First-principles data

Formula; Symmetry; Functional; Mass per unit volume [g/cm3]; Energy relative to competing phases [meV/atom]; Cohesion energy [eV/atom]; Fermi-level density of states [per eV per atom]; experimental value
SnP3; R-3m; r2SCAN; 4.13; 4; 3.38; 0.21; density 4.1 g/cm³ (273 K)